First-principles data

Cd$_6$BeCoCr$_{16}$S$_{32}$ in P3m1; r²SCAN; largest atomic moment 2.87 μB; magnetisation 0.50 T; lead of parallel spins over the best other order -26 meV per magnetic atom
Re3C in P63/mmc; r²SCAN; density 19.17 g/cm³; cohesive energy 7.59 eV/atom; states at Fermi level 0.327 per eV per atom
SnIrTeSe$_6$ in P-31c; r²SCAN+rVV10; formation energy -0.3 eV/atom
Y2Fe3Ir in R-3m; r²SCAN; largest atomic moment 2.82 μB; magnetisation 0.76 T; size of the spin polarisation at Fermi level 41 %; lead of parallel spins over the best other order 128.7 meV per magnetic atom
Cu$_3$SiTe in P2/c; r²SCAN+rVV10; volume 17 Å³/atom
Mg$_2$ZrCr in P4/nmm; r²SCAN; formation energy 0.0 eV/atom
DyZr3N2 in I4/mmm; r²SCAN (remark: 4f levels left out); calculated band gap 0.0 eV
VGaSi2 in P-1; r²SCAN; formation energy -0.3 eV/atom